First-principles data

La₈SiSb₅ [No. 82] | r²SCAN+rVV10 | rigidity modulus 29.5 GPa | modulus of elasticity 75.9 GPa | Poisson coefficient 0.28 | theoretical density 6.53 g/cm³ | bulk modulus 58.6 GPa | universal elastic anisotropy index 0.27
CoNa₂TeO₆ [No. 9] | r²SCAN+U | electron effective mass me* along the b direction 7.2 m₀ | me* along a 17 m₀
Li4Dy3TmS8 [R-3m] | r²SCAN shifted to the HSE06 gap (remark: 4f levels left out) | E_onset (direct absorption, α = 1/μm) 3.86 eV | computed optical absorption onset relative to Eg 1.01 eV | E_onset (direct absorption, α = 10/μm) 3.93 eV | direct optical absorption coefficient α at λ = 589 nm 0.00 per μm | ideal solar cell efficiency for a 0.5 μm thick absorber with direct absorption only 0.2 %
InGd [No. 47] | r²SCAN | free-carrier plasma frequency 3.73 eV | Fermi-surface rms average of vF 4.89 ×10⁵ m/s | resistivity–mean free path product (ρλ) 19.9 ×10⁻¹⁶ Ω m² | lowest free-carrier plasma energy 2.35 eV | ωp,max 4.34 eV | product of resistivity and electron mean free path along the most favourable axis 14.6 ×10⁻¹⁶ Ω m²
Au₂Sr₃Ge₂ [No. 12] | r²SCAN | ρ × λ (worst axis) 78.8 ×10⁻¹⁶ Ω m²
Zn₈AuPt₃ [No. 139] | r²SCAN | perceptual lightness L* 90 | CIE 1976 a* coordinate 1 | CIELAB b* 6 | C* 6
RbAgPuS3 [P21/m] | r²SCAN+rVV10 | effective mass of electrons in the [101] direction 2.8 m₀ | electron effective mass me* along the b direction 6.7 m₀
Rh₂Ca₂Ge [No. 15] | r²SCAN | mean atoms-in-molecules (AIM) basin volume for Ca 14.1 Å³ | mean atoms-in-molecules (AIM) basin volume for Rh 26.3 Å³ | mean atoms-in-molecules (AIM) basin volume for Ge 21.8 Å³
Ba2InZrTe5 [Cmc21] | HSE | computed band gap 0.20 eV
alluaudite-type NaMn₃H₂P₃O₁₂ | r²SCAN+U | average net Bader charge per Na atom 0.90 e | average net Bader charge per Mn atom 1.61 e | average net Bader charge per H atom 0.67 e | average net Bader charge per P atom 3.87 e | average net Bader charge per O atom -1.56 e
La3ZnSn3 [C2/m] | r²SCAN (remark: metallic, and in good metals electrons carry most of the heat) | ratio of bulk to shear moduli (K/G) 1.82 | longitudinal sound velocity 3.87 km/s | transverse sound velocity 2.18 km/s | Debye sound velocity vD 2.42 km/s | Debye temperature TD 234 K | minimum lattice thermal conductivity 0.48 W m-1 K-1
ZnN₆O₁₄ [No. 43] | r²SCAN+rVV10 | energy above the hull (EAH) 50 meV atom⁻¹ | cohesive energy per atom 3.71 eV atom⁻¹ | theoretical density 2.44 g/cm³